Calculated properties

Crystal & Symmetry & System & Functional & Volume [Å³ per atom] \\
\hline
hexagonal WMoS$_{4}$ & P$\bar{6}$m2 & biaxial ε$_{∥}$ = -1%, (0001) plane & PET-OMat-S+D3(BJ) (machine-learned potential) & 17.3 \\
Sr2CdGeO5 & Pmm2 & - & DFT (PBE) & 15.9 \\
cubic AlGe$_{2}$TaO$_{6}$ & Fm$\bar{3}$m & under 2.5 GPa pressure & DFT-LDA & 10.9 \\
tetragonal TiHfPb$_{2}$O$_{6}$ & P4mm & - & r2SCAN meta-GGA & 13.5 \\
trigonal AlBN$_{2}$ & P3m1 & biaxial ε$_{∥}$ = +2%, (0001) plane & DFT (PBEsol) & 8.5 \\
trigonal AlGa$_{3}$P$_{3}$Sb & P3m1 & - & DFT (PBEsol) & 22.2 \\
Ba2ZrTiO6 & P4/mmm & -1.2% uniaxial strain along [110] & MACE-MPA-0+D3(BJ) (machine-learned potential) & 14.0 \\
monoclinic Pd$_{2}$GeSi & P2$_{1}$/m & ε_[010] = +2.25%, uniaxial & PET-OMat-S (machine-learned potential) & 16.0 \\
monoclinic PdPtTi$_{2}$Si$_{4}$ & Pm & biaxial ε$_{∥}$ = -2.4%, (100) plane & rVV10 & 16.1 \\
monoclinic ZnMgO$_{2}$ & Cm & - & rigid-ion Morse (force field) & 11.8 \\
cubic Zn$_{2}$RhLi & Fm$\bar{3}$m & - & r2SCAN meta-GGA & 13.2 \\
GeSiO4 & Fmmm & at 6 GPa & rigid-ion Morse (force field) & 18.6 \\
ordered In0.5Ga0.25Al0.25N & Cm, monoclinic & +1% equibiaxial strain in (001) & SevenNet-l3i5 (machine-learned potential) & 13.6 \\
orthorhombic CdHgTe$_{2}$ & Ima2 & - & MACE-MPA-0 (machine-learned potential) & 36.9 \\
orthorhombic FeCuCl$_{4}$ & Cmmm & - & PET-OMat-S (machine-learned potential) & 22.3 \\
Hf4C3N & Pm-3m & - & PET-OMat-S (machine-learned potential) & 12.3 \\